Calculated properties

hydroxylated m-HfO2(-111) surface with terminal OH, bridging OH and H2O coverages of 2.3, 2.3 and 2.3 nm⁻², O atom (bonded to Ru; one of 2 alike) of intact adsorbed RuO4, adsorbed at a surface density of 0.76 × 10¹⁴ per cm² by r2SCAN on r2SCAN+rVV10 geometries (remark: a bond of the surface opens) -> ground-state q_Bader(O) -0.56 e, CLS_max − CLS_min for O 1s over like atoms (initial state) 0.07 eV